InGaZnO4 in a low-density amorphous state at 5.24 g/cm³, Zn atom (bonded to 4 O; 3.10 Å from the defect) at an O vacancy holding two H (charge +2; as one H on metal and a hydroxyl; the missing O was bonded to 2 Ga and 1 Zn; nearest metals Ga at 1.8 Å, Zn at 2.0 Å, Ga at 2.7 Å, Zn at 3.1 Å and Zn at 3.6 Å)
functional: r²SCAN
remark: such values missed their lab check; a learned potential made the glass
electric quadrupole interaction constant C_Q(⁶⁷Zn): 38.5 MHz
electric field gradient asymmetry parameter: 0.62